With r2SCAN ΔSCF on r2SCAN+rVV10 geometries, we obtain for an F atom (in ClF2; bonded to Cl) of reacted ClF3 (split into ClF2 (on O and Zn) and F (on Zn)) on bare wurtzite ZnO(10-10) (coverage 0.75 per nm²) (remark: not checked against measurements; other products may be lower) an initial-state part of the F 1s shift (relative to F bonded to Cl in gaseous ClF3, a mean over 3 such atoms) of -0.36 eV.